Calculated properties

With PBEsol+D3, we obtain for HgGa4As4S (space group R3m) (remark: doubtful: it includes the strain energy of another functional's geometry) a formation energy from the elements of -0.4 eV atom⁻¹.

Calculations on V3Pd2Pt (space group P4/mmm) with HSE06 hybrid DFT yield a formation energy from the elements of -0.4 eV atom⁻¹.

Calculations on Cr₂TaNbC₄ (space group R3̄m, #166) with r2SCAN meta-GGA (remark: doubtful) yield a formation energy from the elements of -0.3 eV atom⁻¹.

With r2SCAN-L, we obtain for CaSe₂ (space group C2/c, #15) a formation energy from the elements of -1.4 eV atom⁻¹.

Calculations on ZrTi2SeS5 (space group Cm) with rev-vdW-DF2 yield a formation energy from the elements of -1.5 eV atom⁻¹.

With PET-OMat-S (machine-learned potential), we obtain for FeNi6Cu (space group P4/mmm) a formation energy from the elements of 0.0 eV atom⁻¹.

Calculations on Ta₄BaS₆ (space group P4/mmm, #123) with r2SCAN meta-GGA yield a formation energy from the elements of -1.2 eV atom⁻¹.

With DFT (PBEsol), we obtain for Cu4Co3IrTe8 (space group R-3m) a formation energy from the elements of 0.1 eV atom⁻¹.

With rVV10, we obtain for C6H9N3Te2 (space group P21) a formation energy from the elements of 0.0 eV atom⁻¹.

With PET-OMat-S (machine-learned potential), we obtain for Ga3TiSn2N2 (space group P3m1) a formation energy from the elements of -0.2 eV atom⁻¹.

With LAK, we obtain for BaSbAs (space group P2₁/m, #11) (remark: doubtful: it includes the strain energy of another functional's geometry) a formation energy from the elements of -0.8 eV atom⁻¹.

With MS-B86bl, we obtain for PbZnRh₄Sc₂ (space group R3̄m, #166) (remark: doubtful: it includes the strain energy of another functional's geometry) a formation energy from the elements of -0.7 eV atom⁻¹.

Calculations on antiperovskite SnSr₃O with WC yield a formation energy from the elements of -1.6 eV atom⁻¹.

Calculations on CuBiBaS₃ (space group Cmcm, #63) with WC (remark: doubtful: it includes the strain energy of another functional's geometry) yield a formation energy from the elements of -1.0 eV atom⁻¹.

Calculations on ordered HgSe₀.₅Te₀.₅ (space group Cm, #8) with revTPSS (remark: doubtful: it includes the strain energy of another functional's geometry) yield a formation energy from the elements of -0.1 eV atom⁻¹.

Calculations on AlGaS₃ (space group Cmc2₁, #36) with r2SCAN+D3(BJ) yield a formation energy from the elements of -1.1 eV atom⁻¹.